Computed values

- TaCrSiC3 in P3m1: PET-OMat-S (machine-learned potential) (remark: without LO-TO splitting) highest phonon wavenumber at q = 0 (without LO–TO splitting) 716 1/cm
- Zn₂Cd₃Te₅ in I-4m2: PET-OMAD-S (machine-learned potential) (remark: without LO-TO splitting) highest phonon wavenumber at q = 0 (without LO–TO splitting) 187 1/cm
- AlCu₂ in Cmc2₁: hybrid DFT (HSE06) (remark: without LO-TO splitting) highest phonon wavenumber at q = 0 (without LO–TO splitting) 316 1/cm
- Ni₃IrY₂ in R-3m: hybrid DFT (HSE06) (remark: without LO-TO splitting) highest phonon wavenumber at q = 0 (without LO–TO splitting) 261 1/cm
- CaBaLi₂P₂ in P-3m1: hybrid DFT (HSE06) (remark: without LO-TO splitting) highest phonon wavenumber at q = 0 (without LO–TO splitting) 412 1/cm
- SnCd₂SrSi in I4mm: PET-OMAD-S (machine-learned potential) (remark: without LO-TO splitting) highest phonon wavenumber at q = 0 (without LO–TO splitting) 307 1/cm
- CaNaRb₂F₆ in Fm-3m, P = 6 GPa: optB88-vdW (remark: without LO-TO splitting) highest phonon wavenumber at q = 0 (without LO–TO splitting) 515 1/cm
- MnFe2Si in Fm-3m, +0.75% uniaxial strain along [001]: PET-OMat-S (machine-learned potential) (remark: without LO-TO splitting) highest phonon wavenumber at q = 0 (without LO–TO splitting) 339 1/cm
- Cu₃Au in Pmmm: PET-OMat-S (machine-learned potential) (remark: without LO-TO splitting) highest phonon wavenumber at q = 0 (without LO–TO splitting) 217 1/cm
- Al₄CdAs₄S in R3m: DFT (r2SCAN) (remark: without LO-TO splitting) highest phonon wavenumber at q = 0 (without LO–TO splitting) 457 1/cm
- ZrLa₂CaO₆ in R-3: SG4 (remark: without LO-TO splitting) highest phonon wavenumber at q = 0 (without LO–TO splitting) 662 1/cm
- CrZr₇ in Cmmm: DFT (PBEsol) (remark: without LO-TO splitting) highest phonon wavenumber at q = 0 (without LO–TO splitting) 207 1/cm